Calculated properties

According to DFT (r2SCAN), the monoclinic SrCa(O2)2(10-1) surface (space group C2) (terminated by 2 O over SrCa, from the bulk band edges) has an ionization energy of 4.84 eV. At the r²SCAN with HSE06 band edges level, Ga on a lattice site (GaC) in cubic C (space group Fd-3m) (growth conditions giving the lowest defect formation energy) (remark: further charges may be stable) shows a formation energy with the Fermi level at midgap of 7.34 eV. At the DFT (r2SCAN) level, a vacancy on the Ge sublattice (VGe) in zinc-blende SiGe (space group F-43m) (ordered alloy) (remark: v_Ge(-1) can rearrange into a lower defect; v_Ge(-2) can rearrange into a lower defect) shows a (-/2-) thermodynamic transition level above the valence band edge of 0.61 eV. According to r²SCAN+rVV10, orthorhombic Ba2Pd2GaAl (space group Ibam) has a ΔEf of -0.58 eV atom⁻¹.